{"compound": "Al5 Mo1", "space_group": "No. 15", "system": "Mn at the Al position (Mn_Al) (next to 9 Al and 3 Mo), sublattice concentration 1/30", "method": "DFT (r2SCAN)", "unit-cell parameter a [Å]": 8.498, "cell length b [Å]": 4.907, "c [Å]": 9.169, "average distance from the dopant site to its 12 nearest neighbors [Å]": 2.772, "relative change in volume per atom [%]": -0.022}
{"compound": "blossite (copper pyrovanadate)", "system": "(010)-oriented surface, thickness t = 10.2 Å", "method": "DFT-PBEsol", "remark": "not the ground state", "E_vac − E_F [eV]": 6.45}
{"compound": "Ce1 Cu2 Mg1", "space_group": "No. 194", "method": "MACE-MPA-0 (machine-learned potential)", "formation enthalpy [eV per atom]": -0.12}
{"compound": "Ca1 Cu2 Ge2 Y1", "space_group": "No. 164", "method": "vdW-DF-C09", "electronic density of states near the Fermi level (within about 0.4 eV) [states/eV per atom]": 0.502}
{"compound": "Co2 Nb2 Rh1", "space_group": "No. 127", "system": "Ag at the Rh position (Ag_Rh), sublattice concentration 1/6", "method": "hybrid DFT (HSE06)", "ΔE_sub [eV]": 1.45}
{"compound": "C1 La1 O1", "space_group": "No. 12", "method": "optB88-vdW", "calculated E_g (direct) [eV]": 2.963}
{"compound": "TiAu", "system": "(100) film, about 14 Å thick, with Pt for the outermost Au", "method": "PBEsol+DMFT", "maximum dynamically screened moment of a d shell in the paramagnetic state [μ_B]": 0.509, "largest unscreened (instantaneous) d-shell local moment [μ_B]": 1.733, "quasiparticle mass enhancement factor m*/m_b": 1.399}
{"compound": "Al1 Zr4", "space_group": "No. 87", "system": "(001)-oriented surface, thickness t = 6.4 Å", "method": "DFT (r2SCAN)", "E_vac − E_F [eV]": 3.61}
{"compound": "Cu2MnGeS4", "space_group": "Fmm2", "method": "hybrid DFT (HSE06)", "net magnetization [μ_B/atom]": 0.62}
{"compound": "melilite-type Ba2CuGe2O7", "method": "DFT-PBEsol", "maximum atom-resolved spin moment [μ_B]": 0.604}
{"compound": "Cs2 Se1 Te2 Tl2", "space_group": "No. 2", "method": "DFT-PBEsol", "V/N [Å^3/atom]": 42.2}
{"compound": "Ag1 Al1 Y1", "space_group": "No. 187", "system": "(11-20)-oriented surface, thickness t = 4.6 Å", "method": "HSE12s", "calculated E_gap [eV]": 0.00}
{"compound": "La2PdAgGe2", "space_group": "P-6m2", "system": "neutral Pd vacancy, 24-atom cell", "method": "DFT (r2SCAN)", "mean radial shift ⟨Δr⟩ of the defect's first neighbours (negative if inward) [Å]": 0.050, "maximum host-atom displacement [Å]": 0.050}
{"compound": "Al1 Ge1 Sc1", "space_group": "No. 12", "method": "DFT (r2SCAN)", "minimum nearest-neighbour distance [Å]": 2.559}
{"compound": "triiron aluminide", "space_group": "No. 194", "system": "(10-10)-oriented surface, thickness t = 8.8 Å", "method": "DFT-PBEsol", "net magnetization [μ_B/atom]": 1.54}
{"compound": "Pb7 Se2 Te5", "space_group": "No. 2", "system": "Sb at the Pb position (Sb_Pb) (site 1 of 4), sublattice concentration 1/14", "method": "AM05", "remark": "doubtful: it includes the strain energy of another functional's geometry", "ΔE_sub [eV]": 1.24}
{"compound": "Br5 Cs2 Tl3", "space_group": "No. 12", "system": "neutral interstitial F atom (F_i), 30-atom supercell, referenced to the pure elements", "method": "hybrid DFT (HSE06)", "remark": "doubtful: it includes the strain energy of another functional's geometry", "E_form [eV]": -1.07}
{"compound": "MgHgSe2", "space_group": "Pmn21", "system": "I substituting for Se (next to 1 Hg and 3 Mg), 1 in 16", "method": "DFT (r2SCAN)", "unit-cell parameter a [Å]": 4.357, "cell length b [Å]": 8.606, "c [Å]": 6.130, "average distance from the dopant site to its 4 nearest neighbors [Å]": 3.026, "relative change in volume per atom [%]": 3.243}
{"compound": "Al3 N8 Sc5", "space_group": "No. 99", "system": "neutral Al monovacancy (V_Al) (site 2 of 2), simulation box of 32 atoms", "method": "DFT (r2SCAN)", "remark": "doubtful: the moment doesn't fit the electron count, so bands are partly filled on this k-mesh", "net spin magnetization integrated over the cell [μ_B]": 2.482, "maximum atom-resolved spin moment [μ_B]": 0.619}
{"compound": "B1 Fe1 Y1", "space_group": "No. 129", "method": "PBEsol+DMFT", "maximum dynamically screened moment of a d shell in the paramagnetic state [μ_B]": 0.454, "largest unscreened (instantaneous) d-shell local moment [μ_B]": 1.765, "quasiparticle mass enhancement factor m*/m_b": 1.334}
{"compound": "Ag1 Pt2 Te3", "space_group": "No. 164", "system": "(0001)-oriented surface, thickness t = 15.5 Å", "method": "DFT (r2SCAN)", "E_vac − E_F [eV]": 4.73}
{"compound": "Au1 Bi2 Cu5 Sn4", "space_group": "No. 156", "system": "Sb at the Bi position (Sb_Bi) (next to 6 Cu), sublattice concentration 1/6", "method": "optPBE-vdW", "ΔE_sub [eV]": -0.22}
{"compound": "Co7 Ga3", "space_group": "No. 12", "method": "optPBE-vdW", "remark": "doubtful: it includes the strain energy of another functional's geometry", "formation enthalpy [eV per atom]": -0.08}
{"compound": "S2 Se2 Sn1 Zr1", "space_group": "No. 156", "system": "Sb at the S position (Sb_S) (next to 3 Zr), sublattice concentration 1/8", "method": "r²SCAN+D3(BJ)", "ΔE_sub [eV]": 3.27}